| Compound | Symmetry | System | Theory | Magnetic moment per atom [μB/atom] |
|---|---|---|---|---|
| TiTe5 | Cmmm | - | PBEsol+SOC | 0.15 |
| cubic Br₆Rb₂U | Fm-3m | +4.5% (001) biaxial strain | PBEsol+U | 0.22 |